First-principles data

Calculations on monoclinic TlCrV2O8 (P2_1/m, monoclinic) with PBE+U yield a calculated Eg sampled on the k-grid (possibly larger than the full-zone gap, set to 0 when less than 0.1 eV) of 1.41 eV.
With PBE+U, we obtain for NaHgNiF6 (P-31c) a calculated Eg sampled on the k-grid (possibly larger than the full-zone gap, set to 0 when less than 0.1 eV) of 2.02 eV.
Calculations on orthorhombic Rh4CoPb2P (Pbam, orthorhombic) with DFT (PBE) yield a calculated Eg sampled on the k-grid (possibly larger than the full-zone gap, set to 0 when less than 0.1 eV) of 0.00 eV.
Calculations on orthorhombic Cs2MnO2 (Ibam, orthorhombic) with PBE+U yield a calculated Eg sampled on the k-grid (possibly larger than the full-zone gap, set to 0 when less than 0.1 eV) of 1.09 eV.
With DFT (r2SCAN), we obtain for monoclinic Lu2CrFeO6 (P2_1/c, monoclinic) a calculated Eg sampled on the k-grid (possibly larger than the full-zone gap, set to 0 when less than 0.1 eV) of 1.26 eV.
Calculations on monoclinic Rb2Co2Nb4O13 (C2/m, monoclinic) with DFT (r2SCAN) yield a calculated Eg sampled on the k-grid (possibly larger than the full-zone gap, set to 0 when less than 0.1 eV) of 1.27 eV.
Calculations on orthorhombic La3MnSnO8 (Cmcm, orthorhombic) with DFT (r2SCAN) yield a calculated Eg sampled on the k-grid (possibly larger than the full-zone gap, set to 0 when less than 0.1 eV) of 0.92 eV.
With DFT (PBE), we obtain for trigonal ScNi6Bi2 (P3m1, trigonal) a calculated Eg sampled on the k-grid (possibly larger than the full-zone gap, set to 0 when less than 0.1 eV) of 0.00 eV.
With DFT (PBE), we obtain for DyFe4Bi12 (Immm) (remark: 4f levels left out) a calculated Eg sampled on the k-grid (possibly larger than the full-zone gap, set to 0 when less than 0.1 eV) of 0.00 eV.
Calculations on monoclinic CrFeV2O8 (C2/m, monoclinic) with PBE+U yield a calculated Eg sampled on the k-grid (possibly larger than the full-zone gap, set to 0 when less than 0.1 eV) of 2.05 eV.
With PBE+U, we obtain for orthorhombic Na2CuMnF7 (Imma, orthorhombic) a calculated Eg sampled on the k-grid (possibly larger than the full-zone gap, set to 0 when less than 0.1 eV) of 0.00 eV.
With DFT (r2SCAN), we obtain for monoclinic RbCrSn3O8 (Cm, monoclinic) a calculated Eg sampled on the k-grid (possibly larger than the full-zone gap, set to 0 when less than 0.1 eV) of 1.19 eV.